Simulation summary

ReK5O6 (C2/m, no. 12) / r2SCAN / computed E_g 2.83 eV
Na2Tl2OBr2 (I4/mmm) / HSE06 / computed E_g 3.18 eV
GaCuTe2 (Pna2_1, no. 33) / HSE06 / computed E_g 1.46 eV [expt.: GaCuTe2 (I-42d): band gap 1.24 eV (300 K, p-type)]
YSi (Pnma, no. 62) / r2SCAN / computed E_g 0.00 eV [expt.: YSi (Cmcm): band gap 0 eV (metallic, no gap)]
TaCaO2N (Cc, no. 9) / HSE06 / computed E_g 2.38 eV [expt.: TaCaO2N (Pnma): optical gap 2.4 eV (powder, diffuse reflectance onset)]
ordered Sn0.5Ge0.5Te (P2_1/m, no. 11) / HSE06 / computed E_g 0.51 eV
PbGeTeO6 (P312, no. 149) / DD-r²SCANH with spin-orbit coupling / computed E_g 4.38 eV
BeCs3H5 (I4/mcm, no. 140) / HSE06 / computed E_g 3.67 eV